AlCuCoTi (F$\bar{4}$3m, No. 216), hafnium substitutional on titanium (HfTi), 1 in 8 by LDA => density of states within about 0.4 eV of the Fermi level 0.754 states/eV per atom
ZnCuMg$_4$ (I422, No. 97) by GGA-PBEsol => lowest optical phonon at the zone centre (negative if imaginary) 123.2 cm⁻¹
CoMn$_2$S$_6$ (C2/m, No. 12) by HSE => calculated band gap 0.0 eV
GaCd$_2$CuS$_4$(010) surface (Cm, No. 8), 5.8 Å film by r²SCAN => surface energy 0.4 J/m2
cubic titanium disulfide (Fd$\bar{3}$m, No. 227) by GGA-PBEsol => bulk modulus 54 GPa; vs experimental value: TiS2 (P-3m1): bulk modulus = 45.9 GPa
Sc$_2$AsSb (P4/mmm, No. 123) by PET-OMat-S (machine-learned potential) => lowest optical phonon at the zone centre (negative if imaginary) 81.18 cm⁻¹
Y$_2$Mg$_9$Sr (R$\bar{3}$m, No. 166), neutral strontium monovacancy (VSr), 48-atom cell by GGA-PBEsol => density of states within about 0.4 eV of the Fermi level 0.867 states/eV per atom
SnSc$_3$N$_2$ (P6$_3$/mmc, No. 194), carbon substitutional on nitrogen (CN), 1 in 12 by HSE => density of states within about 0.4 eV of the Fermi level 0.207 states/eV per atom
Bi$_2$Sc$_2$La$_2$P (I4/mmm, No. 139), neutral phosphorus on the bismuth site (PBi), 35-atom cell, from the pure elements by HSE (remark: doubtful: it includes the strain energy of another functional's geometry) => formation energy 0.2 eV
SnHgAg$_2$S$_3$Te (Cm, No. 8) by SevenNet-l3i5+D3(BJ) (machine-learned potential) => formation energy -0.2 eV/atom
ZrIn$_2$F$_6$ (P$\bar{3}$m1, No. 164) by r²SCAN+rVV10 => calculated widest gap near the Fermi level 3.367 eV, calculated gap between filled and empty levels 3.367 eV
Cu$_4$Ba$_2$GeSb$_3$ (C222, No. 21), arsenic substitutional on antimony (AsSb) (4-fold site), 1 in 9 by r²SCAN => density of states within about 0.4 eV of the Fermi level 0.345 states/eV per atom